Calculated properties

Ca3Ag3In8 (Immm), (012) surface | r2SCAN | surface energy 0.8 J/m2
Al3Fe3Si2 (P-1), (10-1) surface plane | r2SCAN | work function 4.1 eV
Ge2As2Se5 (P-3m1), (0001) surface | r²SCAN+rVV10 | semilocal electron affinity 4.27 eV | semilocal ionisation energy 4.72 eV
Mn2Ge3O8 (C2/m) | r²SCAN+U | net moment 0.0 μB/atom
SrLaMgSbO6 (P21) | r2SCAN | energy of formation -2.9 eV/atom
AlCd2AgSe4 (I-42m), face: (0 0 1) | a learned potential, on slabs that it relaxed and DFT didn't | mean surface energy of the equilibrium shape, from slabs that a learned potential relaxed and DFT didn't 0.54 J/m² | share of the equilibrium shape on its main form of face, from slabs that a learned potential relaxed and DFT didn't 37 % | flatness of the equilibrium shape, from slabs that a learned potential relaxed and DFT didn't 1 | elongation of the equilibrium shape, from slabs that a learned potential relaxed and DFT didn't 1.02 | sphericity of the equilibrium shape, from slabs that a learned potential relaxed and DFT didn't 0.94 | share of the equilibrium shape on {001}, from slabs that a learned potential relaxed and DFT didn't 7.4 %
GaNi6Pr12 (Im-3) | r2SCAN (remark: 4f levels left out) | calculated band gap 0.0 eV
Ni4MgY (F-43m) | r2SCAN | shear modulus 63 GPa | Young's modulus 163 GPa
Hf2O (Pnnm) | r2SCAN | density 13.55 g/cm³ | energy above competing phases 51 meV/atom | cohesive energy 7.07 eV/atom | states at Fermi level 0.25 per eV per atom
monazite-type LaAsO4 (P21/c) | r2SCAN | electronic permittivity by r2SCAN 3.58
Pr2CaTe4 (I-42d) | r²SCAN+rVV10 (remark: 4f levels left out) | calculated band gap 1.4 eV
Bi2CoHf6 (P-62m) | r2SCAN | energy of formation -0.3 eV/atom
WZrLi2O6 (R3) | r2SCAN | density 5.96 g/cm³ | energy above competing phases 48 meV/atom | cohesive energy 6.16 eV/atom
In2Mg7 (C2/m) | r2SCAN | energy of formation -0.1 eV/atom
MnCrO6Se (P21) | r²SCAN+U+rVV10 | calculated least direct gap 1.73 eV
stibioclaudetite (SbAsO3) | the single-layer tool (HSE06, on r²SCAN+D4's structure) | band gap of a free layer in HSE06 5.22 eV
TiPrSbO6 (P312) | HSE06 (remark: 4f levels left out) | calculated least direct gap 4.89 eV | calculated band gap with spin-orbit coupling 4.69 eV
In2PbO5 (Pnma) | HSE06 | energy of formation -1.2 eV/atom
PbSrSiO4 (P212121), neutral missing silicon atom (VSi) | r2SCAN | change of the net moment by a vacancy 0.00 μB
ScPtGa (Pnma) | r2SCAN | energy of formation -1.2 eV/atom
BSe (R-3m) | an optimally tuned hybrid with spin-orbit coupling | calculated band gap 2.8 eV
Sc2LiO (R-3m), (10-14) surface plane | r2SCAN | surface energy 0.9 J/m2
NiZn3Hg8Se12 (P1) | r²SCAN+rVV10 | net moment 0.0 μB/atom
Ga2SrBr6 (P42/m) | derived from HSE06, and from the study of self-trapping (r²SCAN, with the carrier's self-interaction removed), with any spin-orbit correction | calculated band gap, with any spin-orbit shift, less the depth of the self-trapped electron's level 2.02 eV
Cd2GaPN4 (I-4) | HSE06 | least vertical distance from the electrons' band to the next, near its edge, in HSE06, up to 5 eV 1.84 eV
In6Ni4La (I-42m), (110) surface plane | r2SCAN (remark: on the LaNi2In2 side of (110), with the saddle 0.51 eV below the gas) | barrier to splitting gaseous H2O in r2SCAN 0.00 eV
Rh2YCa (P4/mmm) | r²SCAN+rVV10 | calculated band gap 0.0 eV
Rb2Zn5As4 (Cmcm), (100) surface | RPBE (remark: relaxed again to a volume 10% larger than its try's) | adsorption energy of H by RPBE 0.39 eV
GaTi4Si7 (I-4m2), (116) surface plane | r2SCAN | work function 4.4 eV
Co2Fe8Si (R-3m) | r2SCAN | bulk modulus 181 GPa
defect chalcopyrite Ga2CdSe4 (I-4) | r²SCAN+rVV10 | calculated band gap 2.0 eV; vs measured: band gap 2.43 eV (single crystal, photoelectric measurements)
Nb3BiO9 (P21/m) | r2SCAN | volume 13 Å³/atom